Simulation summary

When cubic Pt3Y (Pm-3m) (cell parameters taken from YSn3) is calculated with r²SCAN, the density of states within about 0.2 eV of the Fermi level is 1.006 states/eV per atom.
When orthorhombic CuZn5 (Cmmm) is calculated with PBEsol, the density of states within about 0.2 eV of the Fermi level is 0.295 states/eV per atom.
When cubic Ta (Fd-3m) is calculated with HSE12, the density of states within about 0.2 eV of the Fermi level is 0.574 states/eV per atom.
When Heusler AlFe2Ti is calculated with LDA, the density of states within about 0.2 eV of the Fermi level is 0.968 states/eV per atom, the mean Fermi velocity is 2.249 10⁵ m/s, the spin polarisation near the Fermi level is -55.35 % and the largest spin moment on one atom is 0.500 μB.
We ran rev-vdW-DF2 on NbPt2S4Se2 (C2/m) (at 6 GPa) and found that its density of states within about 0.2 eV of the Fermi level is 0.506 states/eV per atom.
We ran vdW-DF-C09 on monoclinic AuInNi4 (C2/m) (P = 5 GPa) and found that its density of states within about 0.2 eV of the Fermi level is 1.207 states/eV per atom.
We ran SCAN+rVV10 on Sc2NbB6 (P6/mmm) (+5.4% shear strain between [11-20] and [1-100]) and found that its density of states within about 0.2 eV of the Fermi level is 0.177 states/eV per atom, its energy relative to the unstrained cell is 23.14 meV/atom and its shear stress is 14.51 GPa.
We ran OFR2 on orthorhombic AlGa3In2Zn2 (Immm) and found that its density of states within about 0.2 eV of the Fermi level is 0.328 states/eV per atom.
When monoclinic As4Hf2Ta3 (Cm) is calculated with PBEsol, the density of states within about 0.2 eV of the Fermi level is 0.542 states/eV per atom.
When trigonal AuCuPd2Sn2 (P3m1) is calculated with PBEsol, the density of states within about 0.2 eV of the Fermi level is 0.319 states/eV per atom.
We ran vdW-DF3-opt2 on cubic SbTe (Fm-3m) and found that its density of states within about 0.2 eV of the Fermi level is 0.652 states/eV per atom and its mean Fermi velocity is 13.49 10⁵ m/s.
We ran HSE12 on tetragonal Cu2Ni5Ti (I4/mmm) (biaxial ε_∥ = -0.8%, (001) plane) and found that its density of states within about 0.2 eV of the Fermi level is 0.217 states/eV per atom, its energy relative to the unstrained cell is 0.798 meV/atom and its mean in-plane stress, positive in tension is -1.405 GPa.
We ran AM05 on CoNi2CuSn4 (P3m1) and found that its density of states within about 0.2 eV of the Fermi level is 0.596 states/eV per atom.
We ran vdW-DF-cx on monoclinic Cu2GeHgSe3Te (Cm) (+3.6% axial strain along [010] at fixed cross-section) and found that its density of states within about 0.2 eV of the Fermi level is 0.090 states/eV per atom.
When trigonal Ni2O6Sr (P-31m) (cell parameters taken from SrPt2O6) is calculated with r²SCAN, the density of states within about 0.2 eV of the Fermi level is 0.949 states/eV per atom, the spin polarisation near the Fermi level is -99.99 %, the elastic constant C11 is 49.46 GPa, the elastic constant C12 is 64.42 GPa, the elastic constant C13 is 34.85 GPa and the elastic constant C33 is 55.52 GPa.
When tetragonal ordered NbW0.8Mo0.2 (P4/mmm) is calculated with r2SCAN+rVV10, the density of states within about 0.2 eV of the Fermi level is 0.654 states/eV per atom.
We ran BEEF-vdW on V7Ag (Im-3m) and found that its density of states within about 0.2 eV of the Fermi level is 1.381 states/eV per atom, its shear modulus (Hill average) is 54.38 GPa, its Young's modulus (Hill average) is 147.7 GPa, its elastic constant C11 is 245.8 GPa, its elastic constant C12 is 136.8 GPa and its elastic constant C44 is 54.33 GPa.
We ran PBEsol on tetragonal FeNi3Rh3 (I4mm) (cell parameters taken from FeCo3Ni3) and found that its density of states within about 0.2 eV of the Fermi level is 1.460 states/eV per atom, its spin polarisation near the Fermi level is -3.44 % and its largest spin moment on one atom is 1.737 μB.
We ran HSE06 on VSiP (P4/nmm) (on the lattice of TaSiP) and found that its density of states within about 0.2 eV of the Fermi level is 0.128 states/eV per atom.
We ran WC on rhombohedral CoF6Ga (R-3) (remark: doubtful: the average over energy may be far from the value at the Fermi level itself, and can even change the other way) and found that its density of states within about 0.2 eV of the Fermi level is 0.723 states/eV per atom.
We ran mBEEF on Hf3TiPt6 (Amm2) (-1% biaxial strain in the (001) plane) and found that its density of states within about 0.2 eV of the Fermi level is 0.488 states/eV per atom.
When orthorhombic In2NZn (Cmcm) (+1.5% axial strain in the [100] direction) is calculated with r²SCAN, the density of states within about 0.2 eV of the Fermi level is 0.198 states/eV per atom, the energy relative to the unstrained cell is 1.312 meV/atom and the uniaxial stress, positive in tension is 1.824 GPa.
When orthorhombic CuIn5Ni2 (Imm2) is calculated with HSE06, the density of states within about 0.2 eV of the Fermi level is 0.357 states/eV per atom.
When trigonal Al3Hg2 (P-3m1) is calculated with r²SCAN, the density of states within about 0.2 eV of the Fermi level is 0.344 states/eV per atom.
We ran LDA on Pd3In (Pm-3m) (+3.6% biaxial strain in the (110) plane, other dimensions held) and found that its density of states within about 0.2 eV of the Fermi level is 0.815 states/eV per atom, its mean Fermi velocity is 3.470 10⁵ m/s, its energy relative to the unstrained cell is 45.15 meV/atom and its mean in-plane stress, positive in tension is 11.97 GPa.
When monoclinic P2W (C2/m) is calculated with r²SCAN, the density of states within about 0.2 eV of the Fermi level is 0.271 states/eV per atom.
When MoAl3 (P63/mmc) is calculated with PBEsol, the density of states within about 0.2 eV of the Fermi level is 0.706 states/eV per atom.
When rhombohedral Hf5N3Si2 (R-3m) is calculated with PBEsol, the density of states within about 0.2 eV of the Fermi level is 0.302 states/eV per atom.
We ran r²SCAN on orthorhombic Fe2Pd6V (Fmmm) (-1% axial strain in the [001] direction) (remark: doubtful) and found that its density of states within about 0.2 eV of the Fermi level is 0.658 states/eV per atom, its spin polarisation near the Fermi level is -51.21 %, its largest spin moment on one atom is 3.371 μB, its energy relative to the unstrained cell is 0.568 meV/atom and its uniaxial stress, positive in tension is -1.077 GPa.
When MnIn2 (P4/mmm) is calculated with SCAN, the density of states within about 0.2 eV of the Fermi level is 0.563 states/eV per atom, the mean Fermi velocity is 6.072 10⁵ m/s, the spin polarisation near the Fermi level is -22.09 % and the largest spin moment on one atom is 3.522 μB.
We ran PBEsol on cubic Mo3Rh (Pm-3n) (biaxial ε_∥ = -0.75%, (110) plane) and found that its density of states within about 0.2 eV of the Fermi level is 1.252 states/eV per atom, its energy relative to the unstrained cell is 2.355 meV/atom and its mean in-plane stress, positive in tension is -3.187 GPa.
When tetragonal FeGe2MnZr (I-4m2) is calculated with PBEsol, the density of states within about 0.2 eV of the Fermi level is 0.653 states/eV per atom, the spin polarisation near the Fermi level is -30.38 % and the largest spin moment on one atom is 2.254 μB.